At the HSE06 level, the yttrium-gallium pair (Y_Al–Ga_Al) in aluminium nitride (AlN) (charge +1, spin 1/2, about C1 symmetry, nucleus: Al with 4 N at 1.85 to 1.90 Å, 5.23 Å from the atom with the most spin) shows a ²⁷Al nuclear quadrupole coupling constant (NQCC) of 2.43 MHz, a η_EFG of 0.59 and a spin-up minus spin-down electron count in the atom's Voronoi cell of 0.000 electrons.
At the r2SCAN+rVV10 level, the band of the in-plane vibration of H bonded to three Rh (8 modes per cell) at the reacting site after the step SiH3* → SiH2* + H* (earlier: SiH4 dissociates at its bond to H) on bare Rh(111) surface (cell area 1.0 nm²) (remark: such values missed their lab check in r2SCAN+rVV10; two H had left the Si atom beforehand, which the equation doesn't show; the product may have lower forms) shows an intensity-weighted mean harmonic frequency of 808 cm^-1 and a harmonic wavenumber after deuteration (H → D) of 572 cm^-1.
At the r²SCAN level, the beryllium-phosphorus pair (Be_i–P_N) in gallium mononitride (GaN) (charge +2, Cs symmetry, local vibrational mode: the highest of 6) shows a harmonic wavenumber of 792 cm^-1.
According to rev-vdW-DF2, an ordered monolayer of the thiol C11H24OS (R-SH → RS* + H*, R = 11-hydroxyundecyl, H* on a surface anion) on bare wurtzite ZnO(10-10) (molecules packed at 2.98 per nm², 1 to a cell) (remark: this kind of calculation missed its lab check; such changes were mostly too negative) has a coating-induced vacuum level shift without band bending of -1.73 eV.
At the r2SCAN ΔSCF on r2SCAN+rVV10 geometries level, a C atom (in C16H41HfN4, which has no bond to the surface; bonded to 2 H, N and C; C-N 1.46 Å, C-C 1.53 Å; one of 5 alike) of reacted Hf(NEt2)4 (turned into C16H41HfN4 (with H from the slab, with no bond to the surface)) on Ru(0001)-(1×1)-H with H in all fcc hollows (adsorbed at a surface density of 0.63 × 10¹⁴ per cm²) (remark: its lab check passed, but had no case like this; other products may be lower; the hole is probably overscreened in this small cell; a charge-transfer final state, so the main line may lie higher) shows a C 1s binding energy (referenced to the Fermi level, calibrated to one measured line) of 286.67 eV.
At the HSE06 level, a vacant zirconium site in zircon-type ZrSiO4 (charge -1, spin 1/2, about C1 symmetry, nucleus: Si with 4 O at 1.63 Å, 3.47 Å from the atom with the most spin) (remark: this charge is never the stable one; the state is in doubt) shows a spin-up minus spin-down electron count in the atom's Voronoi cell of 0.000 electrons.
According to r²SCAN, wurtzite ZnO with Li on 16.7% of the cation sites and Ga on 16.7% of the cation sites (stress-free, one quasi-random Zn32Li8Ga8O48 cell, lowest unconstrained path found for polarization reversal in 48 formula units) (remark: not checked against measurements) has a polarization switching barrier of 48.8 meV per formula unit.
According to HSE06-D3(BJ)//r2SCAN+rVV10, the reaction Si-H* + Ni(acac)2 → Si-Ni(acac)* + Hacac (ligand exchange on a hydrogen-ended surface) on Si(100)-(2×1)-H with singly H-terminated dimer atoms (1.18 nm² surface cell) (remark: not checked against measurements) has a reactant adsorption energy (negative if bound) of -0.84 eV, a reaction energy ΔE, separated reactants → separated products of 0.73 eV, an E(adsorbed products) − E(separated reactants), before desorption of -0.01 eV and an energy required to desorb the gaseous product of 0.74 eV.
According to r2SCAN on HSE06 geometries, the lithium-gallium pair (Li_Zn–Ga_Zn) in indium gallium zinc oxide (InGaZnO4) in P2/m, monoclinic (Ga and Zn ordered in rows, charge +1, spin 1/2, about C1 symmetry, nucleus: In with 6 O at 2.15 to 2.26 Å, 3.11 Å from the atom with the most spin) (remark: the isotropic part lacks core polarization) has an A_iso(¹¹⁵In) of -16.1 MHz and an axial component of the ¹¹⁵In hyperfine tensor, (A∥ − a_iso)/2 of -0.47 MHz.
At the HSE06 level, interstitial O near the interface of Al2O3 on cation-terminated In0.5Ga0.5As(001) (5.8 Å into the amorphous Al2O3 from interface 1, the upper cation-terminated (001) face of In0.5Ga0.5As against Al2O3, bonded to 2 Al + 1 O at charge 0, bonded to 3 Al at charge -2, Fermi level at the VBM of In0.5Ga0.5As, against O2 molecules) (remark: one site in one model; includes a wider rearrangement of the stack; not converged with the cell's size; not checked against measurements) shows a formation energy, charge state -2 of -0.53 eV.
At the r²SCAN level, the selenium-magnesium pair (Se_P–Mg_In) in indium monophosphide (InP) (charge state 0) shows an average partial charge from Bader analysis of 3 phosphorus atoms 3.1 Å away from the defect center of -1.06 e, an average partial charge from Bader analysis of 3 indium atoms 3.4 Å away from the defect center of 0.85 e, an average partial charge from Bader analysis of 5 indium atoms 4.3 Å away from the defect center of 0.82 e, an average partial charge from Bader analysis of 3 indium atoms 5.2 Å away from the defect center of 0.82 e and an average partial charge from Bader analysis of 2 phosphorus atoms 5.3 Å away from the defect center of -0.82 e.
At the r²SCAN level, brittle cleavage along a (111) sheet of Mn solutes occupying Cu lattice sites in copper (Cu) in Fm-3m, cubic (Mn coverage 9.04 atoms nm⁻² or 1 per 2 primitive 1×1 cells, no net cell charge, cleavage through a 2.06 Å interlayer gap) shows a rigid decohesion energy at an opening of 2.2 Å of 2.871 J m⁻² and a rigid separation energy in the large-separation limit of 3.136 J m⁻².
According to rev-vdW-DF2, I_Ni in NiAl(100) (Al-terminated, site depth 4.3 Å) (remark: this method missed its lab check on pure metals; the clean slab may be magnetic) has a formation energy of substitutional I on the Ni site, with μ_I from gas-phase HI − ½ H2 and μ_Ni from ferromagnetic bulk Ni of 5.68 eV.
According to HSE06, the vacancy-lanthanum pair (Va_O–La_Zr) in monoclinic zirconium(IV) oxide in P21/c, monoclinic (charge -2, spin 1/2, on the O site with 3 Zr at a mean 2.09 Å, about C1 symmetry, nucleus: La with 7 O at 2.26 to 3.16 Å, part of the defect, 3.57 Å from the atom with the most spin) (remark: hardly checked against measurements for such a metal; the isotropic part lacks core polarization) has an isotropic hyperfine constant a_iso of ¹³⁹La of 4.62 MHz and a lanthanum-139 axial hyperfine parameter b (with A∥ = a + 2b) of 5.49 MHz.
According to PBE0-D3(BJ)//ωB97X-D3(BJ), the reactant complex of the gas-phase abstraction Cu(P(CH3)3)(acac) + O → Cu(P(CH2)(CH3)2)(acac) + OH (triplet; acac: acetylacetonate) (remark: not checked against measurements) has an enthalpy change from the free reactants at 298 K of -169.0 kJ mol⁻¹.
According to HSE06//r2SCAN+rVV10, the reaction H(surface) + HBr(g) → Br(surface) + H2(g) on 4H-SiC(000-1), with one H on each top C atom, after replacing 1.0 H per nm² by Br (0.98 nm² cell) (remark: r2SCAN+rVV10 missed its lab check on metals; on the hexagonally stacked one of this polytype's two terraces) has a mean reaction energy between zero coverage and this coverage of 0.77 eV.
According to rev-vdW-DF2//r2SCAN+rVV10, the reaction Fe* + F* + SiCl4(g) → FeCl* + SiFCl3(g) at a top Fe atom (originally bonded to 5 F) on fivefold site on the (01-12) surface of FeF3 (1.33 nm² surface cell) (remark: not checked against measurements; a state may be metastable) has a ligand uptake energy (negative = exothermic) of -0.52 eV.
According to r2SCAN+rVV10, the band of the Hf-N stretch of N bonded to two C and Hf (mixed with the skeletal bend at N bonded to two C and Hf; N-C stretch of CH2 bonded to C and N; the lower in wavenumber of 2 such; 2 modes per cell) at the reacting site before the step O-H* + O-Hf(NEtMe)3* → (O)2Hf(NEtMe)2* + HNEtMe (earlier: Hf(NEtMe)4 binds at O-H and loses NEtMe as HNEtMe) on amorphous SiO2 surface with 4.1 OH groups per nm² (cell area 1.5 nm²) (remark: such values missed their lab check in r2SCAN+rVV10; one small patch, and a learned potential made the glass) has an intensity-weighted mean harmonic frequency of 515 cm^-1 and a harmonic wavenumber after deuteration (H → D) of 464 cm^-1.
At the HSE06 on r2SCAN geometries level, an In atom (bonded to 5 O; 3.67 Å from the defect) at interstitial H (charge -1; as H on metal; nearest metals In at 1.9 Å, In at 2.0 Å, Ga at 2.7 Å, In at 3.2 Å and In at 3.2 Å) in non-crystalline In-Ga oxide of metal composition In:Ga = 3:1 (remark: such values missed their lab check, which had only other elements; a learned potential made the glass; usually not the lowest form at this charge; includes a lasting rearrangement of the glass; the sign means little, as η is near 1) shows a C_Q(¹¹⁵In) of -293 MHz.
According to LAK on r2SCAN geometries, an O atom (bonded to 3 Ga; 2.79 Å from the defect) at an O vacancy holding one H (charge +1; as H on metal; the missing O was bonded to 3 Ga; nearest metals Ga at 1.9 Å, Ga at 2.1 Å, Ga at 2.4 Å, Ga at 3.4 Å and Ga at 3.6 Å) in non-crystalline In-Ga oxide of metal composition In:Ga = 1:5 (remark: such values missed their lab check; a learned potential made the glass; includes a lasting rearrangement of the glass) has a C_Q (e²qQ/h) of ¹⁷O of 5.11 MHz.
According to rev-vdW-DF2, interstitial F in the subsurface of Sc-terminated ScSi(010) (axis convention c < a < b, Γ_F = 1.7 nm⁻², preferred site 0–2.15 Å deep) (remark: run without spin, though it may be magnetic; metastable, as a structure with a displaced host atom lies lower) has a signed vertical distance of F above the clean slab's top atoms of -2.11 Å, a distance from the fluorine atom to its nearest silicon neighbor of 1.91 Å, a distance from the fluorine atom to its nearest scandium neighbor of 2.14 Å and a Bader charge on F of -0.96 e.
At the ωB97M-V//ωB97X-D3(BJ) level, the gas-phase ligand exchange PtCl2(CO)2 + Ga(CH3)3 → Pt(CH3)Cl(CO)2 + Ga(CH3)2Cl shows an Eckart transmission coefficient for the highest-energy transition state at 100 °C of 1, an Eckart transmission coefficient for the highest-energy transition state at 200 °C of 1, an Eckart transmission coefficient for the highest-energy transition state at 300 °C of 1 and an Eckart transmission coefficient for the highest-energy transition state at 400 °C of 1.
According to r²SCAN, an O atom (bonded to 1 In and 2 Ga; 3.40 Å from the defect) at an O vacancy (charge 0; the missing O was bonded to 1 In and 2 Ga; nearest metals In at 1.2 Å, Ga at 1.6 Å, Ga at 3.2 Å, Ga at 3.3 Å and Ga at 3.4 Å) in amorphous In-Ga-Zn oxide (In:Ga:Zn = 1:4:1) (remark: not checked against measurements; a learned potential made the glass; includes a lasting rearrangement of the glass; with the core hole its sign may differ) has an O 1s binding energy shift in the initial-state approximation, relative to the O mean in the pristine film of 0.05 eV and a defect-induced initial-state shift in the O 1s binding energy of the same atom of -0.33 eV.
At the harmonic transition-state theory on RPBE//rev-vdW-DF2 level, MoF5* ⟶ MoF4* + F* on a 14.8 nm⁻² F-precovered, Si-terminated Mo3Si(110) surface (surface cell area 1.35 nm²) (remark: the layer has a lower arrangement that the search missed; the surface itself rearranges; the layer rearranges into a higher form than its reference, and a lower one may exist; may include a further rebuilding of the surface; only an estimate, as no saddle converged; may be too fast, as any rise to the separated fragments isn't counted) shows a log10 of the reactive sticking coefficient at 300 °C, neglecting site blocking by the layer of -30.4.